Computed values

Calculations on a strontium substitutional on calcium (Sr_Ca) in davemaoite (CaSiO₃) (#221) (Sr doping level: 12.5%) with HSE yield a computed largest Eg near the Fermi energy of 5.761 eV and a computed highest occupied to lowest unoccupied eigenvalue gap of 5.761 eV.